1. GaP (I-4m2), substitutional Sn on the Ga site, under +2.4% of biaxial strain in the (001) plane, 12.5% Sn: DFT-PBE lattice constant a 3.985 Å, lattice constant c 5.490 Å, mean distance from the doped site to its 4 nearest neighbours 2.556 Å, change in volume per atom 1.809 %
2. ZrHfO4 (P21), (100) surface plane, 10.2 Å film: DFT-PBEsol (remark: doubtful: it includes the strain energy of another functional's geometry) surface energy 1.66 J/m²
3. MgZnSe2 (P63mc), Cu substituting for Zn, 25% Cu: PBE+D3 (remark: doubtful) net spin moment of the cell 0.000 μB, largest spin moment on one atom 0.000 μB
4. Cu2SO4 (Fddd), nanosheet, 1 layer: PBE0+D3(BJ)-ATM electron affinity 2.11 eV
5. Cd3MgS2Se2 (Cm), (010) surface plane, 10.5 Å film: PET-MAD-S 1.6 (machine-learned potential) surface energy 0.45 J/m²
6. FeCo, slab model of the (001) surface, about 8 Å thick ({110} on the underlying cubic axes): DFT-PBEsol work function 5.01 eV
7. InGa2P3 (Cmc21), (110) surface, 7.7 Å film: DFT-r2SCAN electron affinity 3.66 eV
8. SnGe3 (P-4m2): GFN1-xTB (tight binding) volume 26.1 Å³ per atom
9. insoluble anhydrite (CaSO4): r2SCAN+rVV10 calculated widest gap near the Fermi level 6.905 eV, calculated gap between filled and empty levels 6.905 eV
10. rock-salt CaO (Fm-3m), (001) surface, 9.7 Å film: DFT-PBE mean distance to the nearest neighbour 2.368 Å, distance between the film's outermost nuclei 7.193 Å, shortest distance between two atoms 2.366 Å
11. AlNiCoTi (P4mm), substitutional W on the Ti site, 12.5% W: optB88-vdW density of states within about 0.4 eV of the Fermi level 0.855 states/eV per atom
12. Bi2Te2S, nanosheet: DFT (LDA) (remark: doubtful: it includes the strain energy of another functional's geometry) energy of mixing from Bi2Te3 and Bi2S3 as such sheets 31.60 meV/atom